Calculated properties

formula & symmetry & method & formation enthalpy [eV atom⁻¹] & experiment \\
\hline
rhombohedral Pb$_{3}$CaBr$_{8}$ & R-3m, #166 & r2SCAN+rVV10 & -1.33 & - \\
TiMoSn & Cmcm & r²SCAN & -0.05 & - \\
orthorhombic SbOBr & Pnma, #62 & r2SCAN+D4 & -1.11 & - \\
cubic GaY$_{3}$C & Pm-3m, #221 & r²SCAN & -0.60 & - \\
monoclinic LiTeF$_{5}$ & C2, #5 & DFT-LDA & -2.54 & - \\
tetragonal SnHgNa$_{2}$S$_{4}$ & I-4, #82 & r2SCAN+rVV10 & -0.79 & - \\
monoclinic FeGaO$_{4}$H$_{2}$ & Pm, #6 & r2SCAN+rVV10 & -1.60 & - \\
trigonal ZrLiSe$_{2}$ & P-3m1, #164 & r2SCAN+rVV10 & -1.56 & - \\
tetragonal VKO$_{3}$ & P4mm, #99 & r2SCAN+rVV10 & -2.50 & VKO3 (orthorhombic, Pbcm): formation enthalpy -1170 kJ/mol \\
triclinic ZnIr$_{4}$NbB$_{4}$ & P1, #1 & r²SCAN & -0.30 & - \\
AgPbOBr & P4/nmm & r2SCAN+rVV10 & -0.78 & - \\
rhombohedral Al$_{3}$MgCa$_{2}$ & R-3m, #166 & r²SCAN & -0.28 & - \\
monoclinic CuAgO$_{2}$ & C2/m, #12 & r²SCAN & -0.48 & - \\
monoclinic ScOI & P2$_{1}$/c, #14 & r²SCAN & -2.80 & - \\
rhombohedral NdOBr & R-3m, #166 & r2SCAN+rVV10 & -3.14 & - \\
Rb2NbO3F & Cm & r²SCAN & -2.78 & - \\